Computed values

Within BEEF-vdW, rhombohedral Ti4VMo3C4 [#160] is found to have a cell volume per atom of 12.6 Å3/atom. monoclinic calcium molybdate (CaMoO4) [#14] was studied in r²SCAN, where its softest optical mode frequency at q = 0 (negative if unstable) equals 12.06 cm⁻¹. Within r²SCAN, Cd2Sn3O8 [C2/m] (at 4.5 GPa) is found to have a cell volume per atom of 13.1 Å3/atom. ScMg3 [P63/mmc] was studied in r²SCAN, where its ρ equals 2.144 g/cm³, its nearest-neighbor distance averaged over all atoms equals 3.151 Å, its unit cell dimension a equals 6.434 Å, its lattice constant c equals 5.093 Å and its average distance from the Mg site to its 12 nearest neighbors equals 3.184 Å. Within LAK, α-PbO2-type germanium oxide (+1.8% [001]/[010] shear strain) is found to have an E_strained − E_unstrained of 1.419 meV/atom and a shearing stress of 2.570 GPa. cubic TiRuTe [#216] (same cell size and shape as TiFeTe) was studied in r²SCAN (remark: without LO-TO splitting), where its ω_max(Γ) equals 302 cm⁻¹. Within GGA-PBEsol, tetragonal LaScRh [#129] is found to have a cell volume per atom of 23.0 Å3/atom. Within QSGW, trigonal ScInGaN3 [#156] (pressurized to 12 GPa) is found to have a theoretical bandgap of 3.37 eV. trigonal RbCsZn2P2 [#164] was studied in optB86b-vdW, where its softest optical mode frequency at q = 0 (negative if unstable) equals 48.62 cm⁻¹. orthorhombic InAl3P2As2 [#38] was studied in GGA-PBEsol, where its softest optical mode frequency at q = 0 (negative if unstable) equals 50.00 cm⁻¹, its lattice thermal conductivity at room temperature, averaged over x, y and z equals 22.18 W m-1 K-1 and its average lattice thermal conductivity of the isotopically pure crystal at room temperature equals 22.22 W m-1 K-1. cubic MgZnY4O8 [#216] was studied in optPBE-vdW, where its directionally averaged hole effective mass (harmonic mean) equals 1.226 m_0, its shear modulus (VRH average) equals 62.04 GPa, its aggregate Young's modulus Y (VRH) equals 158.2 GPa, its ω_max(Γ) of the simulation cell equals 537.1 cm⁻¹, its VRH Poisson's ratio equals 0.275 and its longitudinal sound velocity v_l (polycrystalline) equals 6.555 km/s. Within GGA-PBEsol, ScAlPAs [R3m] is found to have a C13 of 50.77 GPa, a C33 of 116.5 GPa, a C44 of 0.86 GPa and a VRH Poisson's ratio of 0.438. Cs2TlInBr4 [P2/m] was studied in r²SCAN, where its cell volume per atom equals 42.5 Å3/atom. Within PET-OMat-S (machine-learned potential), SrLi2SiTe4 [I222] is found to have a B_0 of 27 GPa. Within SevenNet-l3i5 (machine-learned potential), tetragonal ordered GaSb0.5P0.5 [#122] (remark: without LO-TO splitting) is found to have an ω_max(Γ) of 308 cm⁻¹. Within r²SCAN, A15 trichromium silicide is found to have a softest optical mode frequency at q = 0 (negative if unstable) of 221.7 cm⁻¹. Within DFT-LDA, cubic SrHfF6 [#225] is found to have a mean clamped-ion dielectric constant of 1.897, a direction-averaged n(0) of 1.377 and a n_e − n_o of 0.000. Within HSE, tetragonal Sc2NiPd [#123] (remark: doubtful) is found to have an electronic density of states near the Fermi level (within about 0.2 eV) of 0.475 states/eV per atom. Within MACE-MPA-0 (machine-learned potential), InBiTe2 [C2/m] is found to have a B_0 of 26 GPa. rhombohedral CsRbK2BeAs2 [#160] was studied in TPSS (remark: doubtful: it includes the strain energy of another functional's geometry), where its E_form equals -0.42 eV atom⁻¹. Within r²SCAN, trigonal In2AlP2Sb [#164] is found to have a cell volume per atom of 21.5 Å3/atom. trigonal Cs3ClI2 [#164] was studied in r²SCAN, where its cell volume per atom equals 53.0 Å3/atom. Within r²SCAN, TiGeO4 [Cmmm] (-0.75% uniaxial strain along [001]) is found to have a cell volume per atom of 9.9 Å3/atom. cubic MgYPd4 [#216] was studied in GGA-PBEsol, where its electronic density of states near the Fermi level (within about 0.2 eV) equals 0.418 states/eV per atom, its shear modulus (VRH average) equals 53.80 GPa, its aggregate Young's modulus Y (VRH) equals 142.7 GPa, its C11 equals 192.0 GPa, its C12 equals 109.5 GPa and its C44 equals 64.28 GPa. Within PBEsol+DMFT, hexagonal Ti2CSi [#194] (+1.5% biaxial strain parallel to (0001)) is found to have a largest long-lived d-shell local moment in the paramagnetic state of 0.060 μB, a largest instantaneous d-electron local moment of 1.560 μB and a quasiparticle mass enhancement of 1.100. Within optB88-vdW, tetragonal SrPdAs [#109] is found to have a theoretical bandgap of 0.00 eV. rhombohedral RbAlIn2I6 [#146] was studied in r²SCAN, where its E_form equals -0.93 eV atom⁻¹. PdCu4Sb [F-43m] (+3.38% shear strain between [001] and [110]) was studied in r2SCAN+SOC, where its electronic density of states near the Fermi level (within about 0.2 eV) equals 0.389 states/eV per atom, its E_strained − E_unstrained equals 2.207 meV/atom and its shearing stress equals 1.536 GPa. CuCd2GaO4 [I-42m] was studied in r²SCAN, where its softest optical mode frequency at q = 0 (negative if unstable) equals -88.79 cm⁻¹. Within GGA-PBEsol, tetragonal Y4Zr4Pb3Sb [#107] (remark: doubtful) is found to have an E_mix (ref. YZrPb and YZrSb, both P4/nmm) of 0.481 meV/atom. triclinic MgCdGe2BiAs3 [#1] was studied in DFT-LDA, where its E_mix (ref. MgCdGe2As4 and MgCdGe2Bi4, both I-4) equals 17.80 meV/atom. monoclinic Hf4AsPTe4 [#12] was studied in r2SCAN+D3(BJ), where its ρ equals 8.778 g/cm³, its nearest-neighbor distance averaged over all atoms equals 2.725 Å, its unit cell dimension a equals 19.89 Å, its lattice parameter b equals 3.832 Å, its lattice constant c equals 6.642 Å and its angle between the a and c axes of the conventional cell equals 96.31 °.